- tetragonal CuHfTi(110) surface [P4/nmm, no. 129], slab thickness = 4.3 Å: r2SCAN+rVV10 D(E) averaged from about 0.2 eV below to about 0.2 eV above EF 1.527 states/eV per atom
- TiCu4 [I4/m]: HSE06 hybrid DFT D(E) averaged from about 0.2 eV below to about 0.2 eV above EF 0.350 states/eV per atom
- monoclinic NiS₈Zr₄(100) surface [C2/m, no. 12], slab thickness = 4.2 Å: r2SCAN meta-GGA D(E) averaged from about 0.2 eV below to about 0.2 eV above EF 0.428 states/eV per atom
- Ca₄LaSe₅, thin film exposing the (001) face, approx. thickness: 15 Å, orientation: {100} (parent cubic basis), substitution: Zn for outermost Ca: r2SCAN meta-GGA D(E) averaged from about 0.2 eV below to about 0.2 eV above EF 0.125 states/eV per atom